Compound & Space group & System & Functional & Computed minimum direct band gap [eV] \\
\hline
CaTiF6 & Fm-3m & +1% biaxial strain in the (001) plane & r2SCANh & 6.484 \\